When the (11-21) facet of ordered Hf0.5Zr0.5 (P-6m2) is calculated with r²SCAN, the surface energy is 1.97 J/m2.
We ran r²SCAN on the (20-1) facet of Sr2Al2Si3 (C2/m) and found that its surface energy is 0.91 J/m2.
We ran r²SCAN on the (22-1) facet of NaInSi2O6 pyroxene and found that its surface energy is 1.14 J/m2.
When the (201) facet of Zr4Ga2S (Pbam) is calculated with r²SCAN, the surface energy is 1.15 J/m2.
When the (001) facet of BaFe2As2 (I4/mmm) is calculated with r²SCAN, the surface energy is 0.67 J/m2.
We ran r²SCAN on the (110) surface of Ag2InGaTe4 (I-4) and found that its surface energy is 0.49 J/m2.
We ran r²SCAN on the (112) facet of MnPd4Au3 (I4/mmm) and found that its surface energy is 1.45 J/m2.
When the (110) facet of YCo2B2C (I4/mmm) (NM calculation) is calculated with GGA-PBEsol, the surface energy is 2.18 J/m2.
When the (110) facet of NaSr4B3N6 (Im-3m) is calculated with r²SCAN, the surface energy is 1.20 J/m2.
When the (100) facet of o'-P2O5 (Pnma) is calculated with r2SCAN+rVV10, the surface energy is 0.38 J/m2.
We ran r²SCAN on the (100) facet of LaFe2Al10 (Cmcm) and found that its surface energy is 1.20 J/m2.
We ran r²SCAN on the (001) facet of Bi3SbO7 (Cmcm) and found that its surface energy is 0.65 J/m2.